HSE run on monoclinic BiIn31Se32S16 (space group Cm) finished: band gap by HSE06 = 2.18 eV